Calculated properties

formula, case, theory, remark, result
monoclinic gallium(III) oxide, "Br_O center, charge +1, on the O site with 3 Ga at 1.84 to 1.94 Å, atom: Ga with 3 O at 1.80 to 1.82 Å and 1 Br at 2.40 Å, 2.4 Å from the defect", PBEsol ΔSCF on r²SCAN geometries, "such values missed their lab check, which had only other elements", Ga 2p binding energy shift with respect to the corresponding site in the pristine bulk 0.87 eV; Ga 2p core-level binding energy shift relative to the average over Ga sites in the perfect crystal 0.94 eV
amorphous Ga-Zn oxide (Ga:Zn = 1:1), "Ga atom (with a share of the trapped electrons; neighbours O at 1.89, 1.93 and 1.98 Å; nearest metal Ga at 2.54 Å; 1.55 Å from the defect) at an O vacancy (charge 0; the missing O was bonded to 2 Ga and 1 Zn; nearest metals Ga at 1.5 Å, Ga at 1.7 Å, Zn at 2.5 Å, Ga at 3.5 Å and Ga at 3.8 Å)", LAK ΔSCF on r²SCAN geometries, not checked against measurements; a learned potential made the glass, "Ga 2p chemical shift in binding energy, referenced to the average of all Ga sites in the defect-free film 0.07 eV"